Calculated properties

crystal, symmetry, case, theory, remark, result
CsNaMg2Sb2, P4mm, "Bi substituting for Sb (site 2 of 2), 1 in 8", optB86b-vdW, doubtful: it includes the strain energy of another functional's geometry, ΔE_sub 0.4 eV
As4 Cd1 In4 Se1, "R3m, #160", -, DFT-PBEsol, -, formation energy -0.3 eV per atom
Ir3 Rh1, "I4/mmm, #139", "(100) surface plane, slab thickness = 5.7 Å", DFT-PBEsol, -, workfunction 5.4 eV
Ba2 F1 N1, "R3̄m, #166", -, DFT-r2SCAN, -, a 3.994 Å; c lattice constant 19.92 Å; density 5.569 g/cc; mean nearest-neighbor separation 2.799 Å; shortest nearest-neighbor distance 2.753 Å
Sr2FeMoO6, I4/m, "(100) surface, 5.5 Å film", DFT-PBEsol, -, workfunction 3.0 eV
Ba1 Pd1 Zn2, "R3m, #160", "(112̄0) surface plane, slab thickness = 4.4 Å", r2SCAN+SOC, -, theoretical band gap 0.0 eV
Al2 Na4 Sc2 Se5 Te3, "Cm, #8", -, DFT-HSE06, -, formation energy -1.3 eV per atom
Ir1 Yb1, -, "film, in (110) orientation,, ~12 Å thick, outermost Ir replaced by Co", HSE12, doubtful, workfunction 2.3 eV